DFT results

Task: estimate the HSE06@PBE result for rock-salt SrSe [Fm-3m].
Answer: computed electronic band gap 3.2 eV
Measurements on SrSe (Fm-3m) find a band gap of 3.81 eV (NaCl type, single crystal, 2 K, indirect, X conduction band to Gamma valence band).

Q: What does DFT-PBE give for tetragonal RuAl2 [I4/mmm] (uniaxial [100] strain of -1.5%)?
A: The strain energy per atom is 2.430 meV atom⁻¹ and the uniaxial tensile stress (negative in compression) is -3.514 GPa.

Q: What does vdW-DF-C09 give for HfS2 [P63/mmc]?
A: The energy relative to the 1T phase is 216.7 meV atom⁻¹.

Q: What does DFT-PBE give for hexagonal La2O3 (uniaxial [1-100] strain of +2%)?
A: The average electron effective mass is 1.48 m_e.